First-principles data

When Ag3AsSe4 [P-43m, No. 215] is calculated with r2SCAN, the unit-cell parameter a is 5.935 Å, the crystal density is 5.674 g cm⁻³ and the ⟨d_NN⟩ is 2.486 Å.

We ran SevenNet-0 (machine-learned potential) on Zr3IrCoNiAl3 [P-6] and found that its elastic stiffness coefficient c44 is 32.23 GPa, its VRH Poisson's ratio is 0.439, its v_L (polycrystal) is 4.537 km s⁻¹, its transverse elastic wave velocity in the polycrystal is 1.500 km s⁻¹ and its Debye temperature from elastic constants is 199.2 K.

When InAl5As4P2 [P3m1] is calculated with GLLB-SC, the computed lowest direct bandgap is 2.906 eV.

We ran HSE06 on Pb4SbBr5 [C2/m] and found that its ⟨d_NN⟩ (Pb site, 6-fold coordination) is 3.145 Å.